crystal; system; functional; remark; energy relative to AbC AbbA stacking [meV per unit cell]
a bilayer of GaSe-type GaInS2 (S-Ga-In-S from the bottom) on SnS2 in AbC CaaC stacking; sites lettered from the bottom, anions in capitals, strained to a common lattice; HSE06-D3(BJ) on r2SCAN+rVV10 geometries; "not checked against measurements; sensitive to the layer spacing, which this method didn't relax"; 108.13